According to DD-PBE0 on HSE06 geometries, the Sc_Si-C_Si complex in 4H-SiC (P63mc) (4H polytype, charge 0, spin 1/2, on the hexagonal site of Si and the quasi-cubic site of Si, about Cs symmetry, nucleus: Sc with 4 C at 2.10 to 2.23 Å, part of the defect, 3.0 Å from the atom with the most spin) has a local spin population from Voronoi analysis of 0.009 electrons.

At the DD-PBE0 on HSE06 geometries level, Mg on Hf's site next to Ta on Hf's site in HfZrO4 (Pc) (polar orthorhombic phase, Hf and Zr in alternate (001) planes, charge -2, spin 1/2, about C1 symmetry, nucleus: Ta with 7 O at 2.01 to 2.31 Å, part of the defect and with the most spin) shows a local spin population from Voronoi analysis of 0.673 electrons.

At the PBEsol on HSE06 geometries level, the Zr_Hf-La_Hf complex in baddeleyite-type HfO2 (charge +2, spin 3/2, about C1 symmetry, nucleus: La with 7 O at 2.34 to 2.42 Å, part of the defect, 4.31 Å from the atom with the most spin) shows a local spin population from Voronoi analysis of 0.048 electrons.

At the r²SCAN on HSE06 geometries level, the Si_Zr-Ca_Zr complex in baddeleyite (ZrO2) (charge -1, spin 1/2, about C1 symmetry, nucleus: Si with 4 O at 1.62 to 1.69 Å, part of the defect, 3.0 Å from the atom with the most spin) (remark: this charge is never the stable one) shows a local spin population from Voronoi analysis of -0.004 electrons.

According to PBEsol on HSE06 geometries, Ca_Al in AlN (charge +1, spin 1, about Cs symmetry, nucleus: Ca with 5 N at 2.16 to 2.85 Å, part of the defect, 2.23 Å from the atom with the most spin) has a local spin population from Voronoi analysis of 0.090 electrons.

According to PBEsol on HSE06 geometries, Pd_Ga in GaAs (charge -1, spin 1, about C3v symmetry, nucleus: Ga with 4 As at 2.42 to 2.46 Å, 4.09 Å from the atom with the most spin, mean of 3 alike) (remark: the ground state is unsure; sensitive to the k-mesh) has a local spin population from Voronoi analysis of 0.006 electrons.

At the DD-PBE0 on HSE06 geometries level, the Na_i-Ga_Si complex in low quartz (SiO2) (charge +1, spin 1/2, about C1 symmetry, nucleus: Si with 4 O at 1.59 to 1.70 Å, 1.7 Å from the atom with the most spin) (remark: HSE06, which gave the structure, may spread the hole too far) shows a local spin population from Voronoi analysis of -0.009 electrons.

According to r²SCAN on HSE06 geometries, the Se_Si-In_Si complex in Si (charge 0, spin 1/2, about C3v symmetry, nucleus: Si with 3 Si at 2.34 Å and 1 Se at 2.48 Å, with the most spin, mean of 3 alike) (remark: probably depends on the cell's size) has a local spin population from Voronoi analysis of 0.123 electrons.

According to r²SCAN on HSE06 geometries, the Cu_i-La_Al complex in alpha-Al2O3 (R-3c) (charge +3, spin 1, about C1 symmetry, nucleus: Cu with 6 O at 1.87 to 1.93 Å and 1 Al at 2.27 Å, part of the defect and with the most spin) has a local spin population from Voronoi analysis of 0.945 electrons.

According to DD-PBE0 on HSE06 geometries, Pd_Si in zinc-blende Si0.5Ge0.5 (an ordered alloy, charge -1, spin 1/2, about C1 symmetry, nucleus: Pd with 4 Ge at 2.39 to 2.42 Å, part of the defect and with the most spin) (remark: not the lowest state that a search found; the ground state is unsure; sensitive to the k-mesh) has a local spin population from Voronoi analysis of 0.215 electrons.

At the r²SCAN on HSE06 geometries level, Be on C's site next to O on C's site in C (Fd-3m) (charge -1, spin 1/2, about Cs symmetry, nucleus: C with 3 C at 1.48 to 1.49 Å, with the most spin) shows a local spin population from Voronoi analysis of 0.675 electrons.

At the DFT-HSE06 level, the V_O-F_O complex in cubic Y2O3 (Ia-3) (charge 0, spin 1/2, about C1 symmetry, nucleus: Y with 5 O at 2.27 to 2.32 Å, 4.05 Å from the atom with the most spin) shows a local spin population from Voronoi analysis of 0.099 electrons, an atomic s spin population ρ_s (PAW sphere) of 0.009 electrons, an atomic p spin population ρ_p (PAW sphere) of 0.016 electrons and a d-orbital spin population in the atom's PAW sphere of 0.034 electrons.

According to PBEsol on HSE06 geometries, Al on La's site next to interstitial H in hexagonal La2O3 (P-3m1) (charge 0, spin 1/2, about C1 symmetry, nucleus: La with 7 O at 2.33 to 2.80 Å and 1 H at 2.69 Å, with the most spin) (remark: this charge is never the stable one; the cell is far too small for this state) has a local spin population from Voronoi analysis of 0.129 electrons.